First-principles data

Ba2LaTaO6 in C2/m, (111) surface plane, terminated by O over O and O, from the bulk band edges by r2SCAN => IP 5.6 eV
La4Ge3 in I-43d, (110) surface plane, terminated by half a plane of Ge over LaGe by r2SCAN => vacuum work function 3.2 eV
Cd4Te3Se in R3m, F_Se defect, in the growth that favours it most by r2SCAN+rVV10 with HSE06 band edges => defect formation energy with EF halfway between the VBM and CBM 0.99 eV
monoclinic HfO2 in P21/c, Sc_Hf-Nb_Hf pair by HSE06 => net spin magnetic moment ms at defect charge +1 1 μB, net spin magnetic moment ms at defect charge 0 0 μB, net spin magnetic moment ms at defect charge -1 1 μB, net spin magnetic moment ms at defect charge -2 2 μB
Zn2TaN3 in Cmc21, Zn on N's site, site 4a at 0 0.35 0.86 by r2SCAN with HSE06 band edges (remark: further charges may be stable) => zero-phonon transition energy for hole capture by the q = +1 defect 1.78 eV, relaxation energy for hole capture in charge state +1 0.69 eV, peak photon energy emitted if hole capture by the +1 charge state is radiative 1.10 eV, full width at half maximum of the emission band at 300 K for hole capture at charge +1 0.48 eV
Ba3Ga3Si in Imm2, (011) surface, ending in Ba over Ga and Ga by r2SCAN => vacuum work function 2.4 eV
corundum (Al2O3), Va_O-C_Al pair by HSE06 (remark: C_Al–v_O(+3) may not be converged; C_Al–v_O can rearrange into a lower defect) => charge-state transition level (3+/+) referenced to the VBM 3.13 eV, charge-state transition level (3+/+) under the CBM 4.98 eV
Zn2Sn2As3P in C2, Sb_Sn defect, in the growth that favours it most by r2SCAN+rVV10 with HSE06 band edges => defect formation energy with EF halfway between the VBM and CBM 0.91 eV
AgZn2InS4 in I-42m, Co_Zn defect, in the growth that favours it most by r2SCAN with HSE06 band edges (remark: further charges may be stable) => defect formation energy with EF halfway between the VBM and CBM 0.03 eV
Hf2TiS6 in C2/m, H_i defect, in the growth that favours it most by r2SCAN+rVV10 with HSE06 band edges (remark: further charges may be stable) => defect formation energy ΔHD,q (q = +1, EF = EV) -0.12 eV, defect formation energy ΔHD,q (q = 0, EF = EV) 1.04 eV, defect formation energy ΔHD,q (q = -1, EF = EV) 2.95 eV
orthorhombic Y2W3O12, Mg_Y defect by HSE06 (remark: further charges may be stable) => charge-state transition level (0/−) referenced to the VBM 0.93 eV, charge-state transition level (0/−) under the CBM 5.22 eV
MnFe5Al6 in Cmmm, (132) surface, ending in MnFe5Al6 over MnFe5Al6 by r2SCAN => vacuum work function 4.7 eV
AgInCr4Se8 in F-43m, (111) surface plane, terminated by half a plane of Cr over Ag and, on the other side, terminated by half a plane of Cr over In by r2SCAN => averaged surface energy E_surf 0.75 J m⁻², average isotropic surface stress (positive = tensile) -0.1 N/m
Na3NdSc2Te6 in C2/m, Va_Te defect, site 8j at 0.25 0.18 0.27 by HSE06 (remark: further charges may be stable; 4f levels left out) => charge-state transition level (2+/+) referenced to the VBM 1.40 eV, charge-state transition level (2+/+) under the CBM 0.12 eV, charge-state transition level (+/0) referenced to the VBM 1.49 eV, charge-state transition level (+/0) under the CBM 0.03 eV
KClO3 in Pnma, (011) surface, ending in O over O and Cl by r2SCAN => out-of-plane displacement of outer oxygen atoms (positive away from the slab centre) 0.13 angstrom
Rb2Li2SiO4 in P-1, Va_O defect, site 2i at 0.23 0.21 0.9 by r2SCAN with HSE06 band edges (remark: further charges may be stable) => charge-state transition level (2+/+) referenced to the VBM 2.31 eV, charge-state transition level (2+/+) under the CBM 3.42 eV, charge-state transition level (+/0) referenced to the VBM 2.98 eV, charge-state transition level (+/0) under the CBM 2.75 eV